The step along [011] on the Al-ended (100) surface of RuAl [Pm-3m] (unreconstructed, one layer high, from the vicinal (2 -1 1) surface with terraces 4.2 Å wide, lowest-energy edge termination in PBEsol at midway chemical potentials, whose least coordinated atom is Al with 6 neighbours, stoichiometric, for the Al atom with 13 neighbours within 3.09 Å) was studied in PBEsol, where its outward displacement from the bulk position normal to the vicinal surface equals -0.02 Å and its mean signed deviation of bond lengths from their bulk values equals -0.8 %.